Sn5Ge5Si6 (space group Cm)
functional: PBEsol
bulk elastic modulus: 62 GPa

intermetallic CoAg₂Cu₃ (space group P-3m1)
functional: r2SCAN
bulk elastic modulus: 138 GPa

copper bismuth oxide Cu₂BiO₄ (space group I4₁/a)
functional: SevenNet-0 (machine-learned potential)
bulk elastic modulus: 132 GPa

intermetallic ZrIr₂Co (space group C2/m)
functional: PBEsol
bulk elastic modulus: 267 GPa

PtCs₂F₄Cl₂ (space group I4/mmm)
functional: PET-MAD-S 1.6+D3(BJ) (machine-learned potential)
bulk elastic modulus: 19 GPa

chromium titanium hafnium nitride Cr₂Ti₃Hf₂N₇ (space group R3m)
functional: MACE-MPA-0 (machine-learned potential)
bulk elastic modulus: 238 GPa

Al₂B₂P₃As (space group P3m1)
functional: PBEsol
bulk elastic modulus: 102 GPa

intermetallic HfTa₂Rh₃Zn₆ (space group Cmm2)
functional: PBEsol
bulk elastic modulus: 152 GPa

aluminum gallium phosphide Al₃Ga₂P₅ (space group Imm2)
functional: MACE-MPA-0 (machine-learned potential)
bulk elastic modulus: 89 GPa

CdHgSeTe (space group Cm)
functional: PET-OMAD-S (machine-learned potential)
bulk elastic modulus: 45 GPa

intermetallic MnFe₂Ni (space group I4/mmm)
functional: PBEsol
remark: doubtful
bulk elastic modulus: 196 GPa

intermetallic Sr₂MgBi₂ (space group Cmc2₁)
functional: PBEsol
bulk elastic modulus: 29 GPa

indium aluminum gallium antimonide In₃Al₂GaSb₆ (space group P31m)
functional: PBEsol
bulk elastic modulus: 47 GPa

Al₂TiSrBa₂O₉ (space group P-3m1)
functional: MACE-MPA-0 (machine-learned potential)
bulk elastic modulus: 155 GPa

Bi₂Te₂S (space group C2/m)
functional: r2SCAN+D3(BJ)
bulk elastic modulus: 31 GPa

La2Au2Al (space group P4/mbm)
functional: PBEsol
bulk elastic modulus: 77 GPa

SnPt₃SeS₇ (space group Cm)
functional: PET-OMat-S+D3(BJ) (machine-learned potential)
remark: doubtful: it relaxed to a cell whose proportions differ from the given one's by over 8%
bulk elastic modulus: 57 GPa

intermetallic Ru₄Pt (space group P6₃/mmc)
functional: PBEsol
bulk elastic modulus: 332 GPa

intermetallic BaMg₆Ag₃Au (space group P-6m2)
functional: PET-OMAD-S (machine-learned potential)
bulk elastic modulus: 49 GPa

NbZrNO₃ (space group P2₁)
functional: PBEsol
bulk elastic modulus: 219 GPa

intermetallic Co₅Pt₂ (space group C2/m)
functional: MACE-MPA-0 (machine-learned potential)
bulk elastic modulus: 226 GPa

CaMg2Cu4 (space group I4/mcm)
functional: SevenNet-0 (machine-learned potential)
bulk elastic modulus: 63 GPa

intermetallic Al₁₂Co₂Ni (space group C2/m)
functional: PET-OMat-S (machine-learned potential)
bulk elastic modulus: 98 GPa

K₂TeI₃Br (space group Fmm2)
functional: PET-MAD-S 1.6 (machine-learned potential)
bulk elastic modulus: 10 GPa